DFT results

When neutral Ti on the W site in TiNbW2Al12 (space group #139) (32-site supercell) is calculated with DFT (PBEsol), the DOS within ~0.4 eV of EF is 0.293 states/eV per atom. When Ni replacing Si (next to 4 Pd and 4 Pt) in ordered PtPdGe0.5Si0.5 (space group #8) (1-in-6 replacement) is calculated with r2SCAN meta-GGA, the DOS within ~0.4 eV of EF is 0.363 states/eV per atom. When Fe substituting for Ni (next to 1 Ge, 6 Ni and 6 Si) in Ni4GeSi3 (space group R3) (1 in 16) is calculated with r2SCAN+rVV10 (remark: doubtful: the average over energy may be far from the value at the Fermi level itself, and can even change the other way), the DOS within ~0.4 eV of EF is 0.378 states/eV per atom. We ran r2SCAN meta-GGA on NbWMo2S8 (space group #187) and found that its DOS within ~0.4 eV of EF is 0.181 states/eV per atom. When Ge3C (space group #186) is calculated with GFN1-xTB (tight binding), the DOS within ~0.4 eV of EF is 0.140 states/eV per atom. When neutral H in an interstitial position in NbSe2 (space group #194) (24-site supercell) is calculated with GFN1-xTB (tight binding), the DOS within ~0.4 eV of EF is 0.868 states/eV per atom. We ran r2SCAN meta-GGA on P replacing Si (site 5 of 6) in NbSi6C7 (space group #160) (doped with 16.7% phosphorus) and found that its DOS within ~0.4 eV of EF is 0.190 states/eV per atom. Measurements on BiFeO3 (R3c) find an ordered moment of 3.7 μB (perovskite, for Fe, neutron diffraction). When rhombohedral BiFeO3 (space group #161) is calculated with DFT (PBEsol) (remark: not the ground state), the DOS within ~0.4 eV of EF is 0.573 states/eV per atom, the DOS spin polarization near EF is -51.52 % and the maximum local spin moment is 3.182 Bohr magnetons. When Li2AuAgCd4 (space group R3m) is calculated with DFT (PBE), the DOS within ~0.4 eV of EF is 0.311 states/eV per atom. When MgInAl10 (space group #12) is calculated with DFT (PBE), the DOS within ~0.4 eV of EF is 0.388 states/eV per atom and the mixing enthalpy with respect to C2/m InAl5 and C2/m MgAl5 is -5.113 meV per atom. When P replacing N in δ′-Ti2N (space group #141) (1-in-10 replacement) is calculated with DFT (PBE), the DOS within ~0.4 eV of EF is 0.540 states/eV per atom. When a neutral C vacancy (next to 4 Nb and 2 Ta) in TaNbC (space group #10) (24-site supercell) is calculated with DFT-LDA, the DOS within ~0.4 eV of EF is 0.550 states/eV per atom. When A15 Nb3Os (space group #223) is calculated with DFT (PBEsol), the DOS within ~0.4 eV of EF is 0.665 states/eV per atom. When Si5PC2 (space group #8) (well-separated dopants) is calculated with DFT-LDA, the DOS within ~0.4 eV of EF is 0.196 states/eV per atom and the defect pairing energy (negative when pairing is favourable) is -1.313 eV. We ran DFT (PBE) on Mo replacing Ti in TiTaSi4 (space group #22) (1-in-6 replacement) and found that its DOS within ~0.4 eV of EF is 0.324 states/eV per atom. When a neutral vanadium vacancy in CrVO3 (space group #161) (40-site supercell) is calculated with DFT (PBEsol), the DOS within ~0.4 eV of EF is 0.447 states/eV per atom, the DOS spin polarization near EF is -68.18 %, the net spin magnetization integrated over the cell is 13 Bohr magnetons and the maximum local spin moment is 2.103 Bohr magnetons. We ran optB86b-vdW on Ga (space group #64) (at a (100) biaxial strain of +2.4%) and found that its DOS within ~0.4 eV of EF is 0.268 states/eV per atom. We ran WC on a neutral In vacancy in Pd5InAs (space group #123) (28-site supercell) and found that its DOS within ~0.4 eV of EF is 0.344 states/eV per atom. We ran DFT (PBE) on a neutral Si vacancy (site 1 of 5) in W3GeSi5 (space group Cm) (27-atom cell) and found that its DOS within ~0.4 eV of EF is 0.334 states/eV per atom. We ran revPBE on W substituting for Os in Ba2LiOsO6 (space group Fm-3m) (1 in 4) (remark: doubtful) and found that its DOS within ~0.4 eV of EF is 0.244 states/eV per atom. When a sheet of ordered FeS0.5Te0.375Se0.125 is calculated with DFT (PBEsol), the DOS within ~0.4 eV of EF is 0.703 states/eV per atom. When P replacing Te in PtTe (space group #166) (doped at 1 in 14, biaxially strained by +1% in the (0001) plane) is calculated with DFT (PBEsol), the DOS within ~0.4 eV of EF is 0.454 states/eV per atom. We ran LAK on a neutral N interstitial in Rh (space group Fm-3m) (27-atom cell) and found that its DOS within ~0.4 eV of EF is 1.287 states/eV per atom. When Al2Cu (space group #12) is calculated with r2SCAN meta-GGA (remark: doubtful), the DOS within ~0.4 eV of EF is 0.320 states/eV per atom.